Calculated properties

rVV10 run on Ni3Ag [Pm-3m], on the lattice of Ni3In (remark: without LO-TO splitting) finished: ω_max(Γ) = 229 cm^-1